* Al₂NiBr₈ (space group No. 15): r2SCAN+U+rVV10 calculated E_g^dir 2.63 eV
* Ba₆O₃NF₂ (space group No. 12): r2SCAN meta-GGA elastic stiffness constant C44 35.2 GPa, elastic stiffness constant C55 36.3 GPa, elastic stiffness constant C66 29.2 GPa, elastic stiffness constant C15 -6.5 GPa, elastic stiffness constant C25 7.5 GPa, elastic stiffness constant C35 0.5 GPa
* TiP₂ (space group No. 62): r2SCAN meta-GGA ε_2 at 3 eV excluding the intraband (Drude) term 25, ε_2 at 5 eV excluding the intraband (Drude) term 18
* CuPtTa (space group No. 44): r2SCAN meta-GGA electronic DOS at the Fermi energy 0.41 per eV per atom